Simulation summary

Ca₂Si₉B₃₆C in Cm, no. 8, at 300 K
functional: DFT (r2SCAN)
remark: metallic, and in good metals electrons carry most of the heat; the lattice part leaves out scattering by electrons, so may be too high
lattice thermal conductivity (a): 34 W/(m K)
lattice thermal conductivity (b): 27 W/(m K)
lattice thermal conductivity (c): 34 W/(m K)

ordered AgGa₀.₅Al₀.₅O₂ in I-4, no. 82
functional: DFT (r2SCAN)
highest polar longitudinal frequency: 826 cm-1

ordered RuSb₀.₅As₁.₅ in Pm, no. 6
functional: HSE06+SOC
undoped Seebeck coefficient (best conducting, 300 K): 876 μV/K
undoped Seebeck coefficient (best conducting, 600 K): 495 μV/K
undoped Seebeck coefficient (best conducting, 900 K): 363 μV/K
undoped Seebeck coefficient (second, 300 K): 120 μV/K
undoped Seebeck coefficient (second, 600 K): -12 μV/K
undoped Seebeck coefficient (second, 900 K): -61 μV/K

TlAgZnF₆ in P-31c, no. 163, at 300 K
functional: DFT (r2SCAN)
frequency below which heat is carried (50%): 30 cm-1
frequency below which heat is carried (90%): 169 cm-1

Li₃Ga(BO₃)₂ in P-1, no. 2
functional: DFT (r2SCAN)
electronic permittivity: 2.67
ionic permittivity: 3.61
refractive index: 1.63
birefringence: 0.080
reflectance below the gap: 0.058
electronic polarisability: 9.93 Å³ per formula unit

BiAlAsO6 in P-31c, holes
functional: HSE06+SOC
highest power factor over relaxation time (300 K): 13 ×10¹⁰ W/(m K² s)
highest power factor over relaxation time (600 K): 9.3 ×10¹⁰ W/(m K² s)
highest power factor over relaxation time (900 K): 5.6 ×10¹⁰ W/(m K² s)

NiGa2S4 in P-3m1, at 600 K
functional: r2SCAN+rVV10
median speed (heat carriers along the best direction): 2.3 km/s
median lifetime (heat carriers along the best direction): 11 ps

SrCuSb in P63/mmc
functional: HSE06+SOC
undoped conductivity over relaxation time (300 K): 0.036 ×10¹⁸ per Ω m s
undoped conductivity over relaxation time (600 K): 0.83 ×10¹⁸ per Ω m s
undoped conductivity over relaxation time (900 K): 2.8 ×10¹⁸ per Ω m s

NiO2 in P63mc
functional: r2SCAN and r2SCAN+U and r2SCAN+U+rVV10
refractive indices for light polarised (across c): 3.646
refractive indices for light polarised (along c): 2.091

Er₂Cu(SO₄)₂(TeO₃)₂ in P-1, no. 2
functional: r2SCAN and HSE06
static dielectric constant: 9.3

TiRhBi in F-43m
functional: DFT (r2SCAN)
elastic constant (C11): 202 GPa
elastic constant (C12): 106 GPa
elastic constant (C44): 44.5 GPa

ordered Hf₀.₅Ti₀.₅S₂ in C2/m, no. 12
functional: r2SCAN+rVV10
isochoric specific heat at 298 K: 0.378 J/(g K)

MoAl3 in C2/m, holes
functional: HSE06+SOC
Seebeck coefficient at 600 K (doping 1e+18 per cm³): -93 μV/K
Seebeck coefficient at 600 K (doping 1e+19 per cm³): -50 μV/K
Seebeck coefficient at 600 K (doping 1e+20 per cm³): 174 μV/K
Seebeck coefficient at 600 K (doping 1e+21 per cm³): 78 μV/K

CrNbVO6 in P42nm
functional: r2SCAN+U and HSE06
remark: has imaginary modes
electronic permittivity: 6.32
refractive index: 2.51
birefringence: 0.088
reflectance below the gap: 0.186
electronic polarisability: 14.4 Å³ per formula unit
highest polar longitudinal frequency: 826 cm-1

La₅GaTe₈ in I-4, no. 82, electron carriers
functional: HSE06+SOC
Seebeck coefficient at 900 K (doping 1e+18 per cm³): -636 μV/K
Seebeck coefficient at 900 K (doping 1e+19 per cm³): -442 μV/K
Seebeck coefficient at 900 K (doping 1e+20 per cm³): -264 μV/K
Seebeck coefficient at 900 K (doping 1e+21 per cm³): -141 μV/K

monticellite (CaMgSiO₄), at 300 K
functional: DFT (r2SCAN)
frequency below which heat is carried in 100 nm grains (50%): 108 cm-1
frequency below which heat is carried in 100 nm grains (90%): 243 cm-1